Formula & Symmetry & System & measured & Functional & Calculated smallest direct gap [eV] \\
\hline
Cu₂ZnSiS₄ & Pc & (001)-plane biaxial strain: -1.5% & unstrained Cu2ZnSiS4 (wurtz-stannite, Pmn21): smallest direct gap 3.39 eV (single crystal, E perpendicular to c, extrapolated to 0 K, piezoreflectance) & HSE06 & 3.135 \\
In2GaAl2P5 & I-4m2 & - & - & DD-r2SCANH+SOC & 2.375 \\